Computed values

1. diamond-cubic Ge (Fd-3m), As on Ge's site next to a vacancy of Ge, at the measured lattice, charge -1: r2SCAN meta-GGA (remark: the ground state's spin is unsure) net atomic charge from Bader analysis for one Ge atom 2.6 Å from the center of the defect 0.04 e, Ge Bader charge averaged over 2 atoms located 2.7 Å from the center of the defect 0.08 e, Ge Bader charge averaged over 3 atoms located 3.1 Å from the center of the defect 0.09 e, Ge Bader charge averaged over 2 atoms located 3.9 Å from the center of the defect 0.01 e, Ge Bader charge averaged over 6 atoms located 4.1 Å from the center of the defect -0.02 e, Ge Bader charge averaged over 2 atoms located 4.9 Å from the center of the defect -0.03 e
2. WC (#187), Ge substituting for W: r2SCAN meta-GGA Ge Bader charge 0.99 e, Ge magnetic moment 0 Bohr magnetons, V_rel 1.0 Å^3, closest Ge-C contact 2.28 angstrom, closest Ge-W contact 2.83 angstrom
3. hydroxylated α-cristobalite SiO2(101) (single silanols, 4.9 OH/nm²), Ge atom (in GeH3O3; bonded to 2 H and O, and to O of the surface) of the adsorbed product of the step O-GeH3* + O3 → O-GeH2(OOOH)* (earlier: Ge2H6 binds at O-H and loses GeH3 as GeH4; GeH3 = germyl), adsorbed at a surface density of 0.61 × 10¹⁴ per cm²: r2SCAN on r2SCAN+rVV10 geometries (remark: the product may have lower forms) ground-state partial charge on Ge from Bader analysis 1.86 e, net Bader charge of the core-ionized germanium atom, core-hole charge included 2.04 e, Bader electrons gained by the adsorbate upon core-hole creation (overestimates the charge transfer) 0.21
4. Ge_i in amorphous Ta4N, initial guess: largest voids, structure relaxed, mean across sites: r2SCAN meta-GGA (remark: a learned potential made the glass) q_Bader(Ge) at the energy minimum -1.22 e, atomic volume of Ge at its relaxed site from Bader analysis 18.2 Å^3, magnetic moment of Ge at rest 0 Bohr magnetons, nearest-neighbour distance from Ge at its equilibrium position 2.54 angstrom